CaLa2Y in R-3m
functional: r2SCAN meta-GGA
remark: metallic, and in good metals electrons carry most of the heat
ratio of bulk to shear moduli (K/G): 1.64
longitudinal sound velocity vL: 3.12 km/s
shear wave velocity: 1.81 km/s
mean acoustic wave velocity: 2.01 km/s
Debye temperature: 178 K
κ_min: 0.33 W/(m·K)

Ca3Rh2Ge3O12 in Ia-3d
functional: r2SCAN meta-GGA
ratio of bulk to shear moduli (K/G): 2.17
longitudinal sound velocity vL: 6.74 km/s
shear wave velocity: 3.60 km/s
mean acoustic wave velocity: 4.02 km/s
Debye temperature: 526 K
κ_min: 1.5 W/(m·K)

CaLu2O4 in Pnma
functional: r2SCAN meta-GGA
ratio of bulk to shear moduli (K/G): 1.70
longitudinal sound velocity vL: 5.26 km/s
shear wave velocity: 3.02 km/s
mean acoustic wave velocity: 3.35 km/s
Debye temperature: 423 K
κ_min: 1.1 W/(m·K)

Sc2Ag in Pnma
functional: r2SCAN meta-GGA
remark: metallic, and in good metals electrons carry most of the heat
ratio of bulk to shear moduli (K/G): 2.62
longitudinal sound velocity vL: 4.73 km/s
shear wave velocity: 2.38 km/s
mean acoustic wave velocity: 2.67 km/s
Debye temperature: 285 K
κ_min: 0.68 W/(m·K)